Simulation summary

LiFeAl2O6 (space group C2/m), (0 1 0) slab, 12.6 Å thick film / r2SCAN+rVV10 (remark: not the ground state) / largest spin moment on one atom: 2.544 μB
monoclinic NiWO4, Gd dopant on a W site, 1 out of 4 / TASK (remark: not the ground state) / largest spin moment on one atom: 6.715 μB
MoTlOCl4 (space group C2), sheet, 1 layer / PBEsol+SOC / largest spin moment on one atom: 0.774 μB / largest orbital moment on one atom, in size: 0.034 μB
Ba3Sc2WO9 (space group P-3m1), neutral O monovacancy (next to 2 Sc), 30 atoms per supercell / r²SCAN / largest spin moment on one atom: 0.244 μB
NaBi2TaO6 (space group R3), W substituting for Ta, 1 in 4 / r²SCAN (remark: doubtful: differences from other cells or methods may come from unequal k-meshes, smearings or other settings) / largest spin moment on one atom: 0.437 μB
Cs2NaMnH6 (space group P-3m1) / optB86b-vdW / largest spin moment on one atom: 2.050 μB
Ti2VSn2S10 (space group C2/m), nanosheet, 2-layer stack / r2SCAN+D3(BJ) / largest spin moment on one atom: 1.048 μB
Cs2NaCoF6 (space group R-3m) / PBEsol / largest spin moment on one atom: 3.078 μB
SrPbSe2 (space group P4/mmm), Bi dopant on a Pb site, 1 out of 8 / sX-LDA / largest spin moment on one atom: 0.350 μB
BaRhBiO6 (space group P312), (11-20) slab, 10.8 Å thick film / r²SCAN / largest spin moment on one atom: 0.697 μB
VS2 (space group R3m) / HSE06+D3(BJ) / largest spin moment on one atom: 1.021 μB
CrMnO4 (space group Cmcm) / PBEsol (remark: not the ground state; doubtful: the moment doesn't fit the electron count, so bands are partly filled on this k-mesh) / largest spin moment on one atom: 3.580 μB
chalcopyrite MgSiAs2, Y dopant on a Mg site, 1 out of 16 / HSE06 / largest spin moment on one atom: 0.028 μB
IrIn2BiO8 (space group Cmmm), (010) surface, 10.4 Å film / r²SCAN (remark: not the ground state) / largest spin moment on one atom: 0.917 μB
Na2PbMnBr6 (space group R3) / LDA / largest spin moment on one atom: 4.770 μB
Ca6TiO8 (space group Fm-3m), N substituting for O (5-fold site), 12.5% N / HSE06 (remark: doubtful: two programs disagree under PBEsol) / largest spin moment on one atom: 0.514 μB